Relaxed structures from a DFT study of Nb on W's site next to interstitial H in WSe2 (P63/mmc); 2H polytype, at the measured lattice

They can include metastable forms, forms that only their symmetry keeps from distorting, and reference structures, such as a clean host or a free molecule. Many lattices were held, and may come from another functional. Learned potentials proposed many of the starting structures, and made any amorphous part.

A supercell with the defect (1 H, 1 Nb, 80 Se and 39 W atoms), relaxed in r2SCAN:
121
Lattice="6.564 -11.3692 0 3.282 0 12.96 -11.487 -8.5269 0" pbc="T T T"
Se -3.285 -18.95 1.571
Se -4.926 -16.106 1.571
Se -1.645 -16.108 1.571
Se -6.566 -13.264 1.571
Se -3.285 -13.265 1.571
Se -0.003 -13.265 1.571
Se 3.28 -13.265 1.569
Se -8.208 -10.422 1.571
Se -4.926 -10.422 1.571
Se -1.643 -10.422 1.571
Se 1.639 -10.421 1.572
Se 4.92 -10.422 1.571
Se -6.567 -7.58 1.571
Se -3.285 -7.58 1.571
Se -0.002 -7.58 1.571
Se 3.28 -7.58 1.571
Se -4.926 -4.738 1.571
Se -1.642 -4.738 1.572
Se 1.639 -4.737 1.571
Se -0.002 -1.896 1.572
W -4.925 -18.001 3.24
W -1.644 -18.002 3.24
W -6.566 -15.159 3.24
W -3.285 -15.159 3.24
W -0.003 -15.16 3.24
W -8.206 -12.317 3.24
W -4.925 -12.317 3.24
W -1.643 -12.317 3.24
W 1.639 -12.317 3.239
W 4.921 -12.317 3.24
W -9.848 -9.475 3.241
W -6.566 -9.475 3.24
W -3.284 -9.475 3.24
W -0.002 -9.475 3.24
W 3.28 -9.474 3.24
W -4.926 -6.633 3.24
W -1.643 -6.632 3.24
W 1.639 -6.632 3.24
W -3.284 -3.79 3.238
W -0.001 -3.79 3.242
Se -3.284 -18.949 4.909
Se -4.925 -16.107 4.909
Se -1.644 -16.107 4.909
Se -6.566 -13.265 4.909
Se -3.284 -13.264 4.909
Se -0.002 -13.264 4.908
Se 3.28 -13.265 4.908
Se -8.206 -10.423 4.909
Se -4.925 -10.422 4.909
Se -1.643 -10.422 4.909
Se 1.639 -10.422 4.909
Se 4.922 -10.421 4.909
Se -6.566 -7.58 4.909
Se -3.285 -7.58 4.908
Se -0.002 -7.58 4.909
Se 3.281 -7.579 4.909
Se -4.926 -4.738 4.908
Se -1.644 -4.737 4.909
Se 1.641 -4.738 4.909
Se -0.002 -1.895 4.911
Se -1.634 -17.995 8.05
Se -3.28 -15.157 8.049
Se -0.004 -15.157 8.047
Se 3.253 -15.178 8.032
Se -4.917 -12.317 8.05
Se -1.639 -12.316 8.049
Se 1.636 -12.315 8.044
Se 4.897 -12.278 8.019
Se -6.552 -9.477 8.049
Se -3.275 -9.476 8.048
Se 3.281 -9.468 8.048
Se -4.923 -6.639 8.048
Se -1.641 -6.641 8.045
Se 1.647 -6.64 8.048
Se 4.927 -6.631 8.05
Se 0.023 -3.835 8.019
Se 1.68 -0.928 8.025
Se 0.005 -9.474 8.05
Se 6.571 -9.47 8.052
Se 3.29 -3.789 8.052
W -1.638 -16.101 9.719
W 1.628 -16.116 9.719
H 4.879 -14.239 9.719
W -3.278 -13.264 9.719
W 0.002 -13.264 9.719
W 3.265 -13.256 9.719
W -4.912 -10.422 9.719
W -1.636 -10.421 9.719
W 1.646 -10.423 9.719
W 4.921 -10.404 9.719
W 8.216 -10.414 9.719
W -6.559 -7.581 9.719
W -3.279 -7.582 9.719
W 0.003 -7.579 9.719
W 3.283 -7.581 9.719
W 6.568 -7.577 9.719
W -1.641 -4.76 9.719
W 1.657 -4.752 9.719
W 4.93 -4.737 9.719
Nb 0.026 -1.882 9.719
W 3.296 -1.894 9.719
Se -1.633 -17.995 11.388
Se -3.28 -15.157 11.389
Se -0.003 -15.157 11.391
Se 3.254 -15.177 11.406
Se -4.917 -12.317 11.389
Se -1.638 -12.315 11.389
Se 1.636 -12.315 11.394
Se 4.898 -12.278 11.42
Se -6.552 -9.476 11.389
Se -3.275 -9.475 11.39
Se 0.005 -9.474 11.388
Se 3.281 -9.467 11.391
Se 6.571 -9.471 11.386
Se -4.923 -6.639 11.39
Se -1.64 -6.64 11.393
Se 1.648 -6.64 11.391
Se 4.927 -6.632 11.389
Se 0.023 -3.835 11.42
Se 3.291 -3.789 11.386
Se 1.68 -0.927 11.413
